Calculated properties

[RPBE on rescaled PBEsol geometries] Ru in P63/mmc, solute W on the (0001) surface, unreconstructed, with the A step (close-packed, with a square microfacet), on the vicinal (01-19) surface with terraces 10.5 Å wide on average, between A and B steps in turn, one W per 8.1 Å of step, with W attached to the step as an adatom: magnetic moment on the W atom = 0.0 Bohr magnetons